Calculated properties

crystal  space group  case  functional  remark  result
monoclinic As5Ba3Hf3P  Cm  -  r2SCAN  -  calculated band gap 0.00 eV
Y3GeTe2  C2/m  -  vdW-DF3-opt1  -  density of states within about 0.4 eV of the Fermi level 0.356 states/eV per atom
monoclinic Ag2CdSeSiTe3  Cm  (010) surface plane, thickness t = 17.5 Å  HSE06  -  electron affinity 4.28 eV
orthorhombic B2CY  Pbam  (010) surface plane, thickness t = 10.2 Å  optB86b-vdW  -  density of states within about 0.2 eV of the Fermi level 0.273 states/eV per atom
VW2  I4/mmm  -  r2SCAN  -  lattice constant a 3.106 Å; lattice constant c 9.285 Å; density 15.52 g/cm³; mean distance to the nearest neighbour 2.676 Å; shortest distance between two atoms 2.676 Å
Al2CoY  -  (001) film, around 14 angstroms thick, outermost aluminum swapped out for germanium  HSE06  -  density of states within about 0.2 eV of the Fermi level 0.448 states/eV per atom
tetragonal Cd2La2O2PSb  P4mm  Sn-for-Sb substitution, 1-in-4 replacement  HSE06  -  calculated gap between filled and empty levels 0.000 eV; largest spin moment on one atom 0.239 μB
orthorhombic CNTa2  Cmc2_1  (110) surface plane, thickness t = 12.4 Å  PBEsol  -  surface energy 3.08 J/m2
α-P2W  -  Cl-for-P substitution (8-fold site), Cl doping level: 4.17%  HLE17  -  density of states within about 0.4 eV of the Fermi level 0.343 states/eV per atom
Sr2NbN3  C2/c  Si substituting for N (site 3 of 4), 1 in 12  rev-vdW-DF2  doubtful: it includes the strain energy of another functional's geometry  substitution energy 3.51 eV
tetragonal BaCu4FeLa4O13  P4/m  neutral vacant La site, supercell size: 46 atoms  PBEsol  -  density of states within about 0.4 eV of the Fermi level 0.273 states/eV per atom; spin polarisation near the Fermi level -11.26 %; net spin moment of the cell 8.114 μB; largest spin moment on one atom 2.740 μB
cubic PdRuV6  Pm-3  neutral vacant Pd site, supercell size: 32 atoms  MS-PBEl  -  density of states within about 0.4 eV of the Fermi level 1.006 states/eV per atom
cubic Ba2BiFeO6  Fm-3m  (110) surface plane, thickness t = 5.8 Å  r2SCAN  not the ground state  electron affinity 4.28 eV
ClSbTe  -  sheet  HSE06+D3(BJ)  -  calculated widest gap near the Fermi level 2.135 eV; calculated gap between filled and empty levels 2.135 eV
monoclinic CaMg3Zn  P2_1/m  -  HSE06  doubtful: it includes the strain energy of another functional's geometry  formation energy -0.10 eV/atom
KNaLiLaI6  R3  -  PBEsol  -  formation energy -1.55 eV/atom
hexagonal Ag6CaLa2  P6/mmm  (10-10) surface plane, thickness t = 7.1 Å  PBEsol  -  calculated band gap 0.00 eV
orthorhombic As4CdZn  F222  -  r2SCAN  -  volume 23.4 Å³/atom
CsCl-type RuV  -  Ca-for-vanadium substitution, Ca doping level: 25%  r2SCAN  -  lattice constant a 3.059 Å; mean distance from the doped site to its 8 nearest neighbours 2.649 Å; change in volume per atom 7.519 %
orthorhombic Ga3N2Sc7  Cmmm  neutral vacant Sc site (site 1 of 4), 24-atom host supercell, chemical potentials taken from the elemental phases  r2SCAN-L  doubtful: it includes the strain energy of another functional's geometry  formation energy 2.37 eV
monoclinic Pt2S3Se5Zr2  Pm  -  r2SCAN+rVV10  -  formation energy -1.05 eV/atom
hexagonal Mo2S8TaTi  P-6m2  neutral S-on-Mo antisite defect, 36-atom host supercell, chemical potentials taken from the elemental phases  PET-OMat-S (machine-learned potential)  doubtful: it includes the strain energy of another functional's geometry  formation energy 5.38 eV
rhombohedral CaO8P2Sr2  R-3m  -  r2SCAN  -  elastic constant C33 220.8 GPa; elastic constant C44 45.13 GPa; Poisson's ratio (Hill average) 0.284; longitudinal speed of sound in a polycrystal 6.398 km/s; transverse speed of sound in a polycrystal 3.515 km/s; elastic Debye temperature 503.8 K
tetragonal CoNi4  I4/m  (101) surface plane, thickness t = 8.8 Å  r2SCAN  -  mean distance to the nearest neighbour 2.389 Å; distance between the film's outermost nuclei 7.989 Å; shortest distance between two atoms 2.332 Å
PbO2  -  (010) film, about 15 Å thick, with S for the outermost O  r2SCAN  -  calculated band gap 0.00 eV
orthorhombic S3Sb2  -  Si-for-Sb substitution (3-fold site), 1-in-16 replacement  LDA  -  net spin moment of the cell 1 μB; largest spin moment on one atom 0.532 μB
orthorhombic AlO3Y  Pmc2_1  (110) surface plane, thickness t = 11.8 Å  HSEsol  -  calculated band gap 5.21 eV
VIr2Al8  Immm  -  LDA  -  density of states within about 0.4 eV of the Fermi level 0.237 states/eV per atom
hexagonal CdK4MgSn2  P-6m2  (11-20) surface plane, thickness t = 7.8 Å  HSE12s  -  electron affinity 2.69 eV
La2GaTe  R-3m  -  r2SCAN+SOC  -  density of states within about 0.2 eV of the Fermi level 0.612 states/eV per atom; mean Fermi velocity 3.646 10⁵ m/s
monoclinic AuLiP2  C2/m  Zn-for-Au substitution, 1-in-12 replacement  HSE06  -  calculated widest gap near the Fermi level 0.575 eV; calculated gap between filled and empty levels 0.000 eV
rhombohedral Pb3S4Sn  R-3m  (10-10) surface plane, thickness t = 6.0 Å  HSE06  -  ionization potential 4.64 eV